Computed values

LAK ΔSCF on r2SCAN geometries run on a-In–Ga–Zn–O with cation ratio In:Ga:Zn = 2:1:3, O atom (neighbours Ga at 1.88 Å (which has 5 O), Zn at 2.02 Å (5 O), In at 2.21 Å (6 O), In at 2.38 Å (4 O); 3.44 Å from the defect) at an O vacancy (charge 0; the missing O was bonded to 1 In, 1 Ga and 2 Zn; nearest metals Zn at 1.7 Å, In at 1.7 Å, Ga at 2.0 Å, Zn at 2.4 Å and Zn at 3.5 Å) (remark: not checked against measurements; a learned potential made the glass; it may ionize in a larger cell; includes a lasting rearrangement of the glass) finished: O 1s core-level shift (CLS) from the mean O binding energy in the pristine film = -0.42 eV
r2SCAN run on amorphous form of Ga2O3, Ga atom (bonded to 4 O and 1 H; to 6 O without the defect; 1.90 Å from the defect) at an O vacancy holding one H (charge -1; as H on metal; the missing O was bonded to 4 Ga; nearest metals Ga at 1.2 Å, Ga at 1.5 Å, Ga at 3.2 Å, Ga at 3.4 Å and Ga at 3.4 Å) (remark: such values missed their lab check; a learned potential made the glass; metals trap two of the electrons, and in HSE06 such forms are almost never as stable as charge +1; the sign means little, as η is near 1) finished: ⁷¹Ga QCC (C_Q) = -18.7 MHz, EFG tensor asymmetry = 0.92
harmonic transition-state theory on optB88-vdW//rev-vdW-DF2 run on the reaction Ir(Me-amd)(CO)2* → Ir(CO)2* + Me-amd* on Ir(111), Me-amd: N,N'-dimethylacetamidinate (remark: the same calculation in rev-vdW-DF2 missed its lab check on barriers; DFT didn't follow the whole path) finished: 200 °C forward rate constant, log10(k/s⁻¹) = 6.8, 300 °C forward rate constant, log10(k/s⁻¹) = 7.4, 400 °C forward rate constant, log10(k/s⁻¹) = 7.9, lg(k_rev/s⁻¹) at 300 °C, site-normalised, unit coverages = 7.0, log10 of the reactive uptake coefficient per gas-surface collision at T = 300 °C = 0.0
r2SCAN+rVV10 run on AlMe3 adsorbed on α-cristobalite SiO2(101) with 4.9 single silanols per nm², undissociated, 0.61 molecules/nm² finished: length of the shortest adsorbate-to-surface Al-O bond = 2.01 Å, largest Al-C bond length change upon adsorption = 0.039 Å
B2GP-PLYP-D3(BJ)//ωB97X-D3(BJ) run on gas-phase dissociative electron attachment e⁻ + Nb(NtBu)H2 → Nb(NtBu)H⁻ + H (remark: not checked against measurements; a ground state's spin is unsure) finished: thermochemical threshold Eth(0 K) = 2.31 eV
PBEsol run on wurtzite GaN with Zn on 16.7% of the cation sites and Hf on 16.7% of the cation sites, (0001) film at +2% biaxial strain, one quasi-random Ga32Zn8Hf8N48 cell (remark: not checked against measurements) finished: unit-cell parameter a = 3.326 Å, lattice parameter c = 5.128 Å
PBEsol run on LuOs2 [P63/mmc, #194] (remark: not checked against measurements) finished: Sharvin conductance per unit area through the (0001) plane = 0.960 ×10¹⁵ S/m², Sharvin conductance per unit area through the (10-10) plane = 0.533 ×10¹⁵ S/m², Sharvin conductance per unit area through the (11-20) plane = 0.543 ×10¹⁵ S/m², Sharvin conductance per unit area through the (10-11) plane = 0.710 ×10¹⁵ S/m², ⟨G/A⟩ in the ballistic limit, averaged over all plane normals = 0.736 ×10¹⁵ S/m²
r2SCAN with semicore states run on InGaZnO4 in a low-density amorphous state at 5.24 g/cm³, O atom (bonded to 1 In, 1 Ga and 1 Zn at 1.82 to 2.05 Å), no defects, quench #7 (remark: such values missed their lab check; a learned potential made the glass) finished: NQCC C_Q for ¹⁷O = 4.83 MHz